Relaxed structures from a DFT study of an O dangling bond (backed by two Al) near the interface of amorphous Al2O3 on monolayer WSe2

They can include metastable forms and reference structures, such as a clean host or a free molecule. Learned potentials proposed many of the starting structures, and made any amorphous part.

A reaction's end (Al64H10O100Se32W16), relaxed in HSE06+D3(BJ):
222
Lattice="13.1978 0 0 0 11.4296 0 0 0 19.3007" pbc="T T T"
Se 5.986 9.861 1.433
Se 1.047 1.282 1.51
Se 4.331 1.3 1.456
Se 7.648 1.305 1.461
Se 10.925 1.283 1.521
Se 2.673 4.151 1.47
Se 5.994 4.15 1.468
Se 9.273 4.159 1.524
Se 12.569 4.165 1.524
Se 1.025 7.007 1.487
Se 4.339 6.99 1.45
Se 7.648 6.992 1.463
Se 10.93 7.015 1.501
Se 2.676 9.872 1.459
Se 9.289 9.866 1.465
Se 12.574 9.877 1.477
W 2.701 0.343 3.13
W 5.992 0.34 3.09
W 9.269 0.335 3.134
W 1.042 3.202 3.147
W 4.334 3.209 3.112
W 7.625 3.193 3.142
W 2.697 6.051 3.121
W 5.988 6.055 3.119
W 1.031 8.924 3.12
W 4.34 8.904 3.088
W 7.626 8.907 3.099
W 10.932 8.916 3.138
W 12.582 0.335 3.151
W 10.921 3.194 3.164
W 9.281 6.062 3.154
W 12.574 6.065 3.157
Se 4.372 1.305 4.746
Se 2.705 9.852 4.75
Se 5.974 9.869 4.737
Se 1.041 1.292 4.784
Se 7.614 1.28 4.782
Se 10.913 1.278 4.803
Se 9.266 4.145 4.807
Se 12.584 4.15 4.81
Se 2.696 4.152 4.79
Se 5.973 4.157 4.782
Se 1.052 7.017 4.764
Se 4.345 7.014 4.761
Se 7.618 7.023 4.781
Se 10.926 7.022 4.81
Se 9.256 9.852 4.761
Se 12.583 9.861 4.793
H 3.109 0.264 6.758
H 2.55 0.754 6.843
H 1.288 7.338 7.064
H 1.704 10.599 7.072
H 9.436 6.114 7.49
O 12.262 0.445 7.75
H 7.322 8.374 7.764
O 6.849 9.216 7.833
O 9.618 10.158 7.837
O 1.377 10.226 7.892
O 1.301 2.159 8.004
O 9.345 5.299 7.981
O 1.209 7.382 8.029
Al 10.547 0.282 8.169
O 6.758 5.993 8.183
O 4.112 7.371 8.171
O 9.014 1.016 8.277
O 6.52 0.319 8.357
O 11.538 3.084 8.393
O 6.968 3.261 8.37
O 11.906 5.863 8.401
O 12.03 8.824 8.412
Al 7.935 10.754 8.422
O 4.198 1.816 8.483
Al 12.871 2.046 8.515
O 4.291 4.601 8.591
Al 5.214 8.796 8.553
Al 12.911 10.405 8.638
O 4.132 10.168 8.68
Al 5.28 3.173 8.771
Al 12.758 7.236 8.781
Al 10.8 4.594 8.875
Al 7.832 4.835 8.861
Al 5.26 6.173 8.945
Al 4.961 0.284 9.045
Al 2.518 1.891 9.143
Al 2.617 7.177 9.088
Al 10.468 9.312 9.118
Al 8.156 2.209 9.156
Al 2.347 10.131 9.439
O 9.206 3.579 9.59
O 11.254 10.894 9.715
O 2.214 5.705 9.935
O 5.827 7.876 9.878
O 9.647 8.074 9.939
O 2.598 0.343 10.057
O 0.613 9.984 10.105
O 8.252 10.346 10.158
O 13.041 1.608 10.287
Al 3.507 4.475 10.256
O 2.761 8.521 10.262
O 2.379 3.05 10.499
O 0.016 7.285 10.523
O 5.18 3.25 10.589
O 7.623 1.603 10.69
O 7.486 4.889 10.706
O 10.526 5.371 10.712
O 4.816 5.781 10.701
O 4.99 0.491 10.787
Al 11.848 0.587 11.207
Al 0.904 5.839 11.179
Al 8.417 8.827 11.174
Al 9.115 4.308 11.294
O 13.151 4.32 11.314
Al 10.574 7.118 11.337
Al 13.064 9.073 11.43
Al 8.444 0.147 11.493
Al 0.799 2.659 11.549
Al 5.636 7.518 11.55
Al 6.035 1.676 11.594
Al 5.918 4.611 11.635
Al 3.405 0.468 11.707
O 10.126 0.791 11.701
O 11.343 8.721 11.748
O 8.968 7.325 12.037
Al 2.867 8.51 12.055
O 6.787 8.786 12.068
O 10.321 3.34 12.209
Al 11.609 4.588 12.211
O 12.504 10.692 12.31
O 3.476 10.214 12.44
O 1.91 6.088 12.543
O 8.961 9.958 12.534
O 6.95 0.296 12.599
O 1.751 0.878 12.581
O 1.189 8.729 12.599
O 12.434 1.704 12.695
O 6.49 3.149 12.69
O 6.325 6.218 12.688
O 11.56 6.341 12.699
O 4.27 7.654 12.68
O 4.191 1.748 12.84
O 1.682 3.327 13.106
O 4.401 4.629 13.06
Al 10.725 9.881 13.109
O 8.619 4.972 13.158
Al 7.981 6.611 13.205
Al 10.475 1.788 13.264
Al 0.205 0.378 13.52
Al 7.256 9.524 13.642
O 8.616 2.071 13.821
Al 2.528 4.976 13.752
Al 4.89 6.323 13.845
Al 2.627 1.834 13.921
Al 5.084 3.078 13.947
Al 7.839 3.636 13.938
O 12.109 4.151 13.861
O 10.684 11.386 14.093
Al 7.396 0.872 14.18
Al 3.83 10.252 14.166
Al 11.697 6.95 14.323
Al 1.065 8.852 14.333
Al 0.375 3.429 14.41
O 7.771 7.903 14.39
O 10.871 8.571 14.412
O 5.46 9.84 14.651
O 0.387 10.429 14.749
O 7.808 10.742 14.831
O 3.213 0.333 14.893
O 0.829 1.739 14.888
O 6.437 4.187 14.888
O 3.463 6.057 14.871
O 2.764 8.979 14.878
O 6.03 1.684 14.959
O 10.868 2.196 15.024
O 3.551 3.077 14.981
O 0.098 7.527 14.984
O 1.302 4.787 15.067
Al 11.101 3.94 15.344
O 10.989 5.823 15.498
O 5.738 6.819 15.495
Al 10.527 0.526 15.77
O 9.287 4.067 15.915
Al 7.453 7.521 16.127
Al 10.459 8.83 16.151
O 12.702 3.494 16.263
O 8.848 1.077 16.442
Al 4.289 6.311 16.38
Al 5.66 10.039 16.422
O 9.302 7.59 16.548
O 12.136 0.397 16.573
Al 6.513 4.591 16.584
O 9.816 10.356 16.578
Al 0.09 10.456 16.57
Al 8.126 10.791 16.578
Al 3.102 0.407 16.66
Al 0.164 1.731 16.673
Al 5.974 1.651 16.727
Al 3.516 3.37 16.738
Al 0.785 4.703 16.737
Al 9.546 5.82 16.686
Al 2.921 8.849 16.691
Al 0.077 7.692 16.803
O 7.666 5.863 16.912
O 12.046 8.955 16.921
O 7.066 9.101 16.857
Al 8.853 2.71 17.008
O 4.743 4.678 17.026
O 1.236 9.054 17.037
O 3.961 10.275 16.986
O 6.487 0.038 17.114
O 1.399 0.389 17.105
O 4.222 1.756 17.178
O 7.047 2.992 17.27
O 1.934 3.539 17.386
O 3.628 7.488 17.382
O 0.258 6.151 17.493
O 10.126 2.784 18.195
O 10.403 5.387 18.16
H 11.317 5.685 18.172
H 11.669 2.275 18.327
O 12.661 2.086 18.4
H 10.312 3.743 18.353
H 13.04 2.825 18.892
